Simulation summary

La4 O4 Se3 (Amm2); DFT (r2SCAN); C11 146 GPa; C12 46.5 GPa; C13 47.0 GPa; C22 171 GPa; C23 60.5 GPa; C33 117 GPa